HSE06 on r2SCAN geometries predicts that an H atom (of a hydroxyl; nearest O at 1.026 and 1.47 Å; its O has Ga at 1.96 Å (which has 5 O), In at 2.40 Å (6 O), In at 2.53 Å (4 O), In at 2.57 Å (6 O)) at interstitial H (charge -1; as a hydroxyl; nearest metals In at 2.3 Å, Ga at 2.5 Å, In at 2.5 Å, Ga at 2.8 Å and Zn at 3.0 Å) in melt-quenched amorphous InGaZnO4 (quench rate 3 K/ps) (remark: such values missed their lab check, which had only other elements; a learned potential made the glass; metals trap two of the electrons, and in HSE06 such forms are almost never as stable as charge +1) has a nuclear quadrupole coupling constant C_Q of ²H of 0.136 MHz and an asymmetry parameter of the nuclear quadrupole interaction of 0.11.